DFT results

Task: estimate the PBEsol ΔSCF on r²SCAN+rVV10 geometries result for a C atom (in C2H5S; bonded to 2 H, C and S) of reacted EtSH (split into C2H5S (on Hf) and H (on O)) on bare amorphous HfO2 (coverage 0.84 per nm²) (remark: its lab check passed, but had no case like this; one small patch, and a learned potential made the glass; other products may be lower).
Answer: binding energy E$_{b}$ of the carbon 1s level with respect to the vacuum level of the surface without adsorbates (calibrated to one measured line) 289.87 eV

Task: estimate the HSE06 ΔSCF on r²SCAN+rVV10 geometries result for a C atom (in a molecule with no bond to the surface; bonded to 3 H and C; one of 3 alike) of intact adsorbed dicobalt hexacarbonyl tert-butylacetylene on SiO$_{2}$(101) (α-cristobalite, single SiOH: 4.9 nm⁻²) (surface coverage 0.61 nm⁻²) (remark: its lab check passed, but had no case like this).
Answer: binding energy E$_{b}$ of the carbon 1s level with respect to the vacuum level of the surface without adsorbates (calibrated to one measured line) 289.81 eV

Q: What does HSE06 ΔSCF on r²SCAN+rVV10 geometries give for a C atom (in C4H10AlO; bonded to H, O and 2 C) of the adsorbed product of the step O-H* + AlMe2(OiPr) → O-AlMe(OiPr)* + CH4 on (010) β-Ga$_{2}$O$_{3}$ hydroxylated to 5.8 bridging and 5.8 terminal OH/nm² (surface coverage 0.73 nm⁻²) (remark: its lab check passed, but had no case like this; the product may have lower forms)?
A: The binding energy E$_{b}$ of the carbon 1s level with respect to the vacuum level of the surface without adsorbates (calibrated to one measured line) is 291.47 eV.

Task: estimate the r²SCAN ΔSCF on r²SCAN+rVV10 geometries result for a C atom (bonded to O and 2 C, and to N of the surface) of intact adsorbed acetylacetone (enol) on GaN(10$\bar{1}$0) (clean surface) (surface coverage 1.01 nm⁻²) (remark: its lab check passed, but had no case like this; at best metastable, as a reacted form is lower).
Answer: binding energy E$_{b}$ of the carbon 1s level with respect to the vacuum level of the surface without adsorbates (calibrated to one measured line) 292.23 eV

Q: What does r²SCAN ΔSCF on r²SCAN+rVV10 geometries give for a C atom (bonded to 3 H and Pt; C-Pt 2.05 Å) of intact adsorbed Pt(MeCp)Me3 on unpassivated silicon (100) in the p(2×2) tilted-dimer structure (surface coverage 0.85 nm⁻²) (remark: its lab check passed, but had no case like this; partly dissociated, with a bond stretched by over 18%; at best metastable, as a reacted form is lower)?
A: The binding energy E$_{b}$ of the carbon 1s level with respect to the vacuum level of the surface without adsorbates (calibrated to one measured line) is 288.76 eV.

Task: estimate the r²SCAN ΔSCF on r²SCAN+rVV10 geometries result for a C atom (bonded to 3 H and C; one of 2 alike) of intact adsorbed SiH3(NEt2) on Ru(0001), with a quarter layer of O in hcp hollows (2×2) (coverage 0.99 per nm²) (remark: its lab check passed, but had no case like this; at best metastable, as a reacted form is lower; the hole is probably overscreened in this small cell).
Answer: C 1s binding energy (referenced to the Fermi level, calibrated to one measured line) 284.40 eV

Task: estimate the RPBE ΔSCF on r²SCAN+rVV10 geometries result for a C atom (in C5H13O2Si; bonded to 2 H, C and Si) of reacted Si(nPr)(OMe)3 (split into C5H13O2Si (on W) and CH3O (on W)) on pristine W(110) (surface coverage 0.67 nm⁻²) (remark: its lab check passed, but had no case like this; other products may be lower).
Answer: C 1s binding energy (referenced to the Fermi level, calibrated to one measured line) 284.30 eV

Q: What does PBEsol ΔSCF on r²SCAN+rVV10 geometries give for a C atom (in a molecule with no bond to the surface; bonded to 3 C and Pt) of intact adsorbed Pt(MeCp)Me3 on NiAl(110) (clean surface) (surface coverage 1.08 nm⁻²) (remark: its lab check passed, but had no case like this; a charge-transfer final state, so the main line may lie higher)?
A: The C 1s binding energy (referenced to the Fermi level, calibrated to one measured line) is 285.12 eV.

Task: estimate the HSE06 ΔSCF on r²SCAN+rVV10 geometries result for a C atom (in C6H18HfN3; bonded to 3 H and N; C-N 1.45 Å; one of 2 alike) of the adsorbed product of the step Hf(NMe2)3* → Hf(NMe2)2* + NMe2* (earlier: Hf(NMe2)4 dissociates at its bond to NMe2) on bare Ge(100), with buckled dimers (p(2×2)) (coverage 0.78 per nm²) (remark: its lab check passed, but had no case like this; the product may have lower forms).
Answer: binding energy E$_{b}$ of the carbon 1s level with respect to the vacuum level of the surface without adsorbates (calibrated to one measured line) 290.44 eV

Q: What does PBEsol ΔSCF on r²SCAN+rVV10 geometries give for a C atom (bonded to 2 O and C) of intact adsorbed acetic acid on AlN(0001) with 75% F coverage relative to the top-layer Al sites (surface coverage 1.00 nm⁻²) (remark: its lab check passed, but had no case like this; the slab has an unscreened polarization field; the slab's own field lowers the top's lines by roughly 0.55 eV against the substrate's; a bond of the surface opens; less sure, as electrons probably drifted into a level that the hole pulls down)?
A: The binding energy E$_{b}$ of the carbon 1s level with respect to the vacuum level of the surface without adsorbates (calibrated to one measured line) is 296.35 eV.

Q: What does PBEsol ΔSCF on r²SCAN+rVV10 geometries give for a C atom (in C2H5S; bonded to 3 H and C) of reacted EtSH (split into C2H5S (on Al) and H (on O)) on clean amorphous Al$_{2}$O$_{3}$ surface (surface coverage 0.90 nm⁻²) (remark: its lab check passed, but had no case like this; one small patch, and a learned potential made the glass; other products may be lower)?
A: The binding energy E$_{b}$ of the carbon 1s level with respect to the vacuum level of the surface without adsorbates (calibrated to one measured line) is 289.74 eV.

Q: What does PBEsol ΔSCF on r²SCAN+rVV10 geometries give for a C atom (bonded to 2 C and 2 Co) of intact adsorbed dicobalt hexacarbonyl tert-butylacetylene on distorted form of the adsorbate-free c-TaN(100) surface (surface coverage 0.65 nm⁻²) (remark: its lab check passed, but had no case like this; the thin slab distorts; the surface is metastable, as it has a lower form; a lower magnetic state wasn't used; partly dissociated, with a bond stretched by over 18%; the slab is probably too thin, so it may be 0.4 eV off)?
A: The C 1s binding energy (referenced to the Fermi level, calibrated to one measured line) is 283.85 eV.

Q: What does HSE06 ΔSCF on r²SCAN+rVV10 geometries give for a C atom (in C8H24N4Ta; bonded to 3 H and N; one of 8 alike) of the adsorbed product of the step O-H* + Ta(NMe2)5 → O-Ta(NMe2)4* + HNMe2 on (0001)-oriented wurtzite-phase ZnO, surface-hydroxylated to 5.6 bridging OH groups/nm² (surface coverage 0.92 nm⁻²) (remark: its lab check passed, but had no case like this; the slab has an unscreened polarization field; the slab's own field lowers the top's lines by roughly 0.2 eV against the substrate's; the product may have lower forms)?
A: The binding energy E$_{b}$ of the carbon 1s level with respect to the vacuum level of the surface without adsorbates (calibrated to one measured line) is 288.27 eV.

Task: estimate the HSE06 ΔSCF on r²SCAN+rVV10 geometries result for a C atom (in a molecule with no bond to the surface; bonded to 2 H and 2 C) of intact adsorbed (2,4-dimethylpentadienyl)(ethylcyclopentadienyl)ruthenium on NH$_{2}$- and NH-covered beta-phase Si$_{3}$N$_{4}$(0001) (6.0 and 6.0 per nm², respectively) (surface coverage 0.67 nm⁻²) (remark: its lab check passed, but had no case like this).
Answer: binding energy E$_{b}$ of the carbon 1s level with respect to the vacuum level of the surface without adsorbates (calibrated to one measured line) 289.84 eV

Q: What does RPBE ΔSCF on r²SCAN+rVV10 geometries give for a C atom (bonded to 3 H and N, and to Ti of the surface; one of 2 alike) of intact adsorbed Ta(NMe2)5 on bare C54-TiSi2(001) (coverage 0.64 per nm²) (remark: its lab check passed, but had no case like this; the thin slab distorts; the surface is metastable, as it has a lower form; at best metastable, as a reacted form is lower)?
A: The C 1s binding energy (referenced to the Fermi level, calibrated to one measured line) is 285.82 eV.

Task: estimate the HSE06 ΔSCF on r²SCAN+rVV10 geometries result for a surface C atom (bonded to 3 Si, and to Hf of the adsorbate; level with the adsorbate-free surface's top heavy atom) beside intact adsorbed Hf(NMe2)4 on bare 4H-SiC(11$\bar{2}$0) (surface coverage 0.93 nm⁻²) (remark: its lab check passed, but had no case like this; partly dissociated, with a bond stretched by over 18%).
Answer: binding energy E$_{b}$ of the carbon 1s level with respect to the vacuum level of the surface without adsorbates (calibrated to one measured line) 288.04 eV and ΔBE(C 1s) vs. the substrate peak 0.14 eV

Q: What does PBEsol ΔSCF on r²SCAN+rVV10 geometries give for a C atom (in a molecule with no bond to the surface; bonded to 2 H, N and C; one of 3 alike) of intact adsorbed NEt3 on pristine Cu(111) (surface coverage 1.14 nm⁻²) (remark: its lab check passed, but had no case like this; a charge-transfer final state, so the main line may lie higher)?
A: The C 1s binding energy (referenced to the Fermi level, calibrated to one measured line) is 285.30 eV.